Computed values

DFT-r2SCAN gives strontium nitride hydride in #227 a Hill shear modulus of 34.28 GPa, a Young's modulus (Voigt–Reuss–Hill average) of 82.61 GPa, an elastic stiffness coefficient c11 of 88.63 GPa, an elastic stiffness coefficient c12 of 25.67 GPa, an elastic stiffness coefficient c44 of 36.29 GPa and a Poisson's ratio νH in the Hill approximation of 0.205. PET-OMAD-S (machine-learned potential) gives In2AlPSbAs in #6 a Hill shear modulus of 25.47 GPa, a Young's modulus (Voigt–Reuss–Hill average) of 66.29 GPa, a max. Γ phonon freq. (computed cell) of 407.1 cm⁻¹, an enthalpy of mixing ΔH_mix from the Pm end members In2AlPAs2 and In2AlPSb2 of 2.176 meV/atom, a Poisson's ratio νH in the Hill approximation of 0.301 and an empirically estimated Vickers hardness of 3.846 GPa. MACE-MPA-0 (machine-learned potential) gives Zr5Al3 in #69 a Hill shear modulus of 43.34 GPa, a Young's modulus (Voigt–Reuss–Hill average) of 114.3 GPa, a max. Γ phonon freq. (computed cell) of 258.2 cm⁻¹, a Poisson's ratio νH in the Hill approximation of 0.319, a longitudinal acoustic velocity (polycrystalline average) of 5.449 km s⁻¹ and a speed of sound (shear waves, polycrystal) of 2.808 km s⁻¹. MACE-MPA-0 (machine-learned potential) predicts that CoAuCu4Sn6 in P-3m1 has a Hill shear modulus of 26.78 GPa, a Young's modulus (Voigt–Reuss–Hill average) of 72.01 GPa, an elastic stiffness coefficient c11 of 107.1 GPa, an elastic stiffness coefficient c12 of 68.42 GPa, an elastic stiffness coefficient c13 of 54.03 GPa and an elastic stiffness coefficient c33 of 126.8 GPa. PET-OMat-S (machine-learned potential) gives Mg6TeSe5 in #12 a Hill shear modulus of 37.88 GPa, a Young's modulus (Voigt–Reuss–Hill average) of 92.53 GPa, a max. Γ phonon freq. (computed cell) of 313.2 cm⁻¹, an enthalpy of mixing ΔH_mix from the Fm-3m end members MgSe and MgTe of 16.45 meV/atom, a Poisson's ratio νH in the Hill approximation of 0.221 and a longitudinal acoustic velocity (polycrystalline average) of 5.004 km s⁻¹. DFT-PBEsol gives LiTaCoAl in #216 a Hill shear modulus of 109.9 GPa, a Young's modulus (Voigt–Reuss–Hill average) of 269.6 GPa, an elastic stiffness coefficient c11 of 280.0 GPa, an elastic stiffness coefficient c12 of 106.2 GPa, an elastic stiffness coefficient c44 of 128.7 GPa and a Poisson's ratio νH in the Hill approximation of 0.226. MACE-MPA-0 (machine-learned potential) gives SmScGe in I4/mmm a Hill shear modulus of 38.27 GPa, a Young's modulus (Voigt–Reuss–Hill average) of 94.44 GPa, an elastic stiffness coefficient c11 of 99.66 GPa, an elastic stiffness coefficient c12 of 42.95 GPa, an elastic stiffness coefficient c13 of 32.47 GPa and an elastic stiffness coefficient c33 of 117.1 GPa. PET-OMAD-S (machine-learned potential) predicts that VWTaC3 in #156 has a Hill shear modulus of 153.8 GPa, a Young's modulus (Voigt–Reuss–Hill average) of 397.2 GPa, an elastic stiffness coefficient c11 of 514.5 GPa, an elastic stiffness coefficient c12 of 193.2 GPa, an elastic stiffness coefficient c13 of 246.6 GPa and an elastic stiffness coefficient c33 of 451.6 GPa. PET-OMat-S (machine-learned potential) predicts that Zr3NbCo8 in #160 has a Hill shear modulus of 81.08 GPa, a Young's modulus (Voigt–Reuss–Hill average) of 210.2 GPa, an elastic stiffness coefficient c11 of 287.4 GPa, an elastic stiffness coefficient c12 of 120.1 GPa, an elastic stiffness coefficient c13 of 111.2 GPa and an elastic stiffness coefficient c33 of 290.9 GPa. rev-vdW-DF2 gives Al2Te2S3 in #12 a Hill shear modulus of 12.41 GPa, a Young's modulus (Voigt–Reuss–Hill average) of 31.28 GPa and a Poisson's ratio νH in the Hill approximation of 0.260. PET-OMAD-S (machine-learned potential) gives TaTi6Nb5Al12 in #107 a Hill shear modulus of 56.28 GPa, a Young's modulus (Voigt–Reuss–Hill average) of 146.5 GPa, a max. Γ phonon freq. (computed cell) of 325.6 cm⁻¹, an enthalpy of mixing ΔH_mix from the P4/mmm end members TiNbAl2 and TaTiAl2 of 0.005 meV/atom and a Poisson's ratio νH in the Hill approximation of 0.302. PET-OMat-S (machine-learned potential) gives Au4In3Sn3 in #156 a Hill shear modulus of 17.78 GPa, a Young's modulus (Voigt–Reuss–Hill average) of 48.58 GPa, an elastic stiffness coefficient c11 of 76.02 GPa, an elastic stiffness coefficient c12 of 49.07 GPa, an elastic stiffness coefficient c13 of 47.37 GPa and an elastic stiffness coefficient c33 of 113.7 GPa.